DFT results

| Formula | Case | Theory | Remark | Result |
|---|---|---|---|---|
| clean TiN (100) facet | reaction [C6H5N]H* + MoCp2H2 → [C6H5N]MoH(C5H5)2* + H2 (MoCp2H2 = bis(cyclopentadienyl)dihydridomolybdenum) at a full inhibitor layer of aniline (bound by aniline → C6H6N* + ½ H2; 4.5 per nm²), less one molecule per cell,, 1.78 nm² supercell | r²SCAN+rVV10 | not checked against measurements; a higher saddle may lie on the way; a spectator ligand has slipped on or left its metal; an unconfirmed saddle | transition-state energy relative to the separated reactants 3.22 eV; ΔE‡ (from the adsorbed state) 3.74 eV |
| amorphous Ga-Zn oxide (Ga:Zn = 1:1) | O atom (of a hydroxyl; neighbours Ga at 1.93 Å (which has 5 O), Zn at 2.05 Å (5 O); H at 0.988 Å; 0.99 Å from the defect) at interstitial H (charge -1; as a hydroxyl; nearest metals Ga at 2.4 Å, Ga at 2.5 Å, Zn at 2.5 Å, Ga at 2.7 Å and Ga at 2.9 Å) | HSE06 ΔSCF on r²SCAN geometries | a learned potential made the glass; metals trap two of the electrons, and in HSE06 such forms are almost never as stable as charge +1; includes a lasting rearrangement of the glass; without the cell's charged background, about 0.2 eV higher per unit of positive charge | O 1s chemical shift in binding energy, referenced to the average of all O sites in the defect-free film 1.00 eV |
| low-density amorphous InGaZnO4 (5.24 g/cm³) | O atom (bonded to 2 In and 1 Ga; 2.86 Å from the defect) at an O vacancy holding two H (charge +2; as one H on metal and a hydroxyl; the missing O was bonded to 2 Ga and 1 Zn; nearest metals Ga at 1.9 Å, Ga at 1.9 Å, Zn at 2.6 Å, In at 3.6 Å and Ga at 3.8 Å) | LAK on r²SCAN geometries | such values missed their lab check; a learned potential made the glass | ¹⁷O quadrupolar coupling constant C_Q 3.97 MHz |
| AlN(10-10), with one OH on each top Al and one H on each top N | surface O atom (bonded to Al, and to Si of the adsorbate; level with the adsorbate-free surface's top heavy atom) beside reacted SiCl4 (split into Cl3Si (on O) and Cl (with no bond to the surface)), coverage 1.08 per nm² | r²SCAN on r²SCAN+rVV10 geometries | the surface is metastable, as it has a lower form; other products may be lower | Bader atomic charge q(O) in the electronic ground state -1.62 e; QTAIM charge of O in the presence of the core hole, including the hole's charge -0.92 e |